First-principles data

When a (001) slab of AuBiO2 (approximately 12 Å thick, indexed in the unit cell of the ordered structure) is calculated with DFT-PBEsol, the unit-cell parameter a is 3.626 angstrom, the b is 6.399 angstrom, the mean NN distance is 2.053 angstrom and the distance between the outermost atomic planes is 9.507 angstrom.
We ran DFT-HSE06 on Hf substituting for Zr in ZrF4 [I41/amd] (1 in 8) and found that its unit-cell parameter a is 6.521 angstrom, its unit cell dimension c is 5.781 angstrom, its avg. dopant–NN distance (8 neighbors) is 2.115 angstrom and its ΔV/V (per-atom volumes) is -0.086 %.
We ran DFT-r2SCAN on Fe_{Ge} (site 1 of 2) in tetragonal YGe2NbO8 [I-4m2] (on 1 of 6 sublattice sites) and found that its unit-cell parameter a is 6.792 angstrom, its unit cell dimension c is 6.228 angstrom, its avg. dopant–NN distance (4 neighbors) is 1.786 angstrom and its ΔV/V (per-atom volumes) is 0.325 %.
We ran DFT-r2SCAN on tetragonal TiW2Re4 [I4mm] and found that its unit-cell parameter a is 3.103 angstrom, its unit cell dimension c is 22.17 angstrom, its D_calc is 18.05 g/cm3, its mean NN distance is 2.667 angstrom and its average distance between Ti and its 8 nearest neighbours is 2.714 angstrom.
We ran DFT-r2SCAN on Y substituting for Hf in HfZr2Ru3 [P4/mmm] (1 in 4) and found that its unit-cell parameter a is 3.263 angstrom, its unit cell dimension c is 9.785 angstrom, its avg. dopant–NN distance (8 neighbors) is 2.867 angstrom and its ΔV/V (per-atom volumes) is 1.283 %.
When rhombohedral WSi4C5 [R3m] is calculated with DFT-r2SCAN, the unit-cell parameter a is 3.090 angstrom and the unit cell dimension c is 39.45 angstrom.
When tetragonal RhPt [I41/amd] is calculated with DFT-r2SCAN, the unit-cell parameter a is 3.867 angstrom and the unit cell dimension c is 7.756 angstrom.
We ran DFT-r2SCAN on W substituting for V (site 2 of 3) in Ba2V3O9 [P21] (1 in 6) and found that its unit-cell parameter a is 8.649 angstrom, its b is 5.808 angstrom, its unit cell dimension c is 9.523 angstrom, its avg. dopant–NN distance (4 neighbors) is 1.778 angstrom and its ΔV/V (per-atom volumes) is 3.104 %.